First-principles data

Task: estimate the r2SCAN meta-GGA result for scheelite-type calcium molybdate.
Answer: mean energy of the longitudinal polar phonons 60 meV